DFT results

| Crystal | System | Functional | Remark | N_contacts/A for Sc(film)–W(electrode) [per nm²] | Shortest Sc(film)–W(electrode) distance [Å] | Mean interfacial bond length between film Sc and electrode W [Å] |
|---|---|---|---|---|---|---|
| W(110)/w-Al0.75Sc0.25N(0001)/W(110) capacitor in short circuit | 8 cation planes thick, ordered alloy with zigzag chains of the rarer cation, bcc W strained to fit the film, abrupt single-domain model, at the interface that the polarization points toward | r²SCAN+rVV10 | not checked against measurements; the electrode is strained by up to 6.7% | 12.5 | 2.85 | 3.35 |
| W(110)/w-Al0.67Sc0.33N(0001)/W(110) capacitor in short circuit | 8 cation planes thick, ordered alloy with zigzag chains of the rarer cation, bcc W strained to fit the film, abrupt single-domain model, at the interface that the polarization points toward | r²SCAN+rVV10 | not checked against measurements | 18.1 | 2.80 | 3.52 |